First-principles data

[DFT (LDA)] Sb3AsO2S4 [Cm] (remark: doubtful: it includes the strain energy of another functional's geometry): ΔH_f = -0.62 eV/atom